In_Si-In_Si in silicon (spin-polarized, total moment 0 μB at charge state 0 and 1 μB at charge state -1) was studied in HSE06 (remark: such values missed their lab check), where its Franck–Condon relaxation energy in charge state 0 after a vertical transition from charge state -1 equals 0.17 eV, its SHR in charge state 0, from the geometry of charge state -1 equals 10, its effective phonon energy at charge 0, 0/-1 configuration coordinate equals 17 meV, its Franck–Condon relaxation energy in charge state -1 after a vertical transition from charge state 0 equals 0.20 eV, its SHR in charge state -1, from the geometry of charge state 0 equals 9.6 and its effective phonon energy at charge -1, 0/-1 configuration coordinate equals 20 meV.